Calculated properties

HISS+SOC predicts that substitutional Te on the Se site (site 2 of 2) in a sheet of Pt2SSe3 (substitution level 1/12) has a calculated widest gap near the Fermi level of 2.002 eV and a calculated gap between filled and empty levels of 2.002 eV.

evGW0@r2SCAN predicts that a sheet of Sc2S3 in P-3m1 (1 layer) has a calculated band gap of 4.27 eV. Experiment gives bulk Sc2S3 (Fddd) a band gap of 2.8 eV.